Calculations on the Sr0.5Pb0.5TiO3/Sr0.5Pb0.5Zr0.5Ti0.5O3 heterojunction, strained to Sr0.5Pb0.5Zr0.25Ti0.75O3 (001) with a dielectric-dependent hybrid with spin–orbit coupling yield a ΔE_v (Sr0.5Pb0.5TiO3 relative to Sr0.5Pb0.5Zr0.5Ti0.5O3) of 0.0345 eV, a theoretical energy gap of Sr0.5Pb0.5TiO3 of 2.69 eV and a theoretical energy gap of Sr0.5Pb0.5Zr0.5Ti0.5O3 of 3.38 eV. Calculations on rhombohedral InBO3(10-14) on a scheelite-type ZrGeO4(001) substrate with r2SCAN+rVV10 with HSE06 band edges yield a ΔE_v (InBO3 relative to ZrGeO4) of 0.335 eV and a ΔE_c (InBO3 relative to ZrGeO4) of -0.727 eV. With r2SCAN+rVV10, we obtain for 1L-WSSe/1L-Mo0.25W0.75S2 an interface binding energy of 18.0 meV/Å^2, an interlayer distance of 3.47 Å and an interface dipole of -0.0648 eV. Calculations on fcc Au(110)/spinel ZnCr2O4(110), coincidence cell 2 with r2SCAN+rVV10 (remark: this method failed a lab check: work of separation) yield a work of separation of 1.05 J/m2.